compound  theory  remark  Γ_edge per path for hops along the step foot at 25 °C [s⁻¹]  Γ_edge per path for hops along the step foot at 100 °C [s⁻¹]  Γ_edge per path for hops along the step foot at 250 °C [s⁻¹]  Γ_edge per path for hops along the step foot at 400 °C [s⁻¹]
one adsorbed Cu atom at a B-type step (triangular microfacet) of Cu(111) with an alternating Cu–Ti step edge  transition-state theory on PBEsol  the same calculation in r2SCAN+rVV10 missed its lab check on barriers; the added element's arrangement is assumed  14  2600  990000  2.7e+07